First-principles data

Calculations on a Si dangling bond (backed by three Si, a centre of the Pb family) near the interface of interface between SiO2 and Si(001) (0.9 Å into the Si from interface 1, total charge 0, reaction: Si• + H2 → Si-H + H) with RPBE (remark: one path at one site in one model; the released atom ends up bonded, not free; the same calculation in HSE06 missed its lab check) yield an initial-state energy, E_IS, with the lone neutral dangling bond and H2 in the gas phase as the energy zero of 0.41 eV and an apparent reaction barrier measured from the isolated neutral dangling bond and gaseous H2 of 0.79 eV.